Calculated properties

| Crystal | System | Method | Remark | Result |
|---|---|---|---|---|
| gaseous SiF3(Me-amd) | name: (N,N'-dimethylacetamidinato)trifluorosilane | B2GP-PLYP-D3(BJ)//ωB97X-D3(BJ) | not checked against measurements | vertical ionization energy 8.94 eV; adiabatic ionization energy 8.56 eV |
| Sn at the Σ3 (110) twist grain boundary in bcc Mo | one solute atom per 0.84 nm² | DFT-PBEsol | the same calculation in r2SCAN missed its lab check | segregation energy from a substitutional site in bulk Mo (negative if bound) (most stable site) -0.12 eV |